Simulation summary

LaTiAl2O6 [P4/mmm, #123] was studied in SCAN (remark: doubtful: it includes the strain energy of another functional's geometry), where its formation energy per atom equals -3.2 eV atom⁻¹.
Within hybrid DFT (HSE06), TiTe3 [P4/mmm, #123] (at the lattice parameters of SnTe3) is found to have a DOS near EF (about ±0.2 eV) of 0.281 states/eV per atom, a DOS spin polarization near EF of 18.38 % and a maximum atom-resolved spin moment of 1.663 μB.
CoPd4Ni2Au [P4mm] was studied in MGGAC, where its magnetic moment per atom equals 0.6 μB/atom.
Within DFT (PBEsol), TiPdS2 [P-6m2, #187] is found to have a volume per atom of 17 Å^3/atom.
Au6InSn [Cmmm] was studied in DFT (r2SCAN), where its formation energy per atom equals -0.1 eV atom⁻¹.
Co2AgSb4 [R-3m] was studied in DFT (r2SCAN), where its bulk modulus B equals 96 GPa.
Zr3AlC [Pm-3m, #221] (ε_biax = +0.5% in the (001) plane) was studied in DFT (r2SCAN), where its calculated density equals 5.585 g/cm^3, its average nearest-neighbour interatomic distance equals 2.450 Å, its shortest Zr nearest-neighbour distance equals 2.254 Å, its longest Zr bond length in the first coordination shell equals 2.271 Å and its out-of-plane strain ε⊥ for the (001) orientation equals -0.240 %.
Ni2Cu4SnBi7 [Pm, #6] was studied in AM05, where its DOS near EF (about ±0.4 eV) equals 0.451 states/eV per atom.
Within DFT (r2SCAN), TiWIr6 [P-6m2, #187] is found to have a volume per atom of 14 Å^3/atom.
ordered In1.5Al0.5O3 [R3, #146] (under 9 GPa) was studied in mBJ (remark: doubtful), where its hole effective mass mh* harmonically averaged over directions equals 2.715 m₀.
Within M06, Ga2Al8P4Sb5As [C2, #5] (+2% biaxial strain in (001), no Poisson relaxation) is found to have a computed minimum direct energy gap of 1.772 eV.
Within hybrid DFT (HSE06), monoclinic Cu2SiS3 [Cc, #9] (ε_biax = -1.5% in the (001) plane) is found to have a volume per atom of 17 Å^3/atom.
Within WC, MnMoP2 [P63/mmc] is found to have a magnetic moment per atom of 0.4 μB/atom.
TlVF6 [R-3, #148] was studied in DFT (PBEsol) (remark: doubtful), where its formation energy per atom equals -2.6 eV atom⁻¹.
Within PET-MAD-S 1.6 (machine-learned potential), Ru6Al5Sn [Cmmm, #65] (remark: without LO-TO splitting) is found to have a highest phonon wavenumber at q = 0 (without LO–TO splitting) of 347 1/cm.
Within MACE-MPA-0 (machine-learned potential), RbLuTe2 [P6_3/mmc, #194] is found to have a lowest zone-center optical phonon frequency (negative if imaginary) of 22.35 1/cm.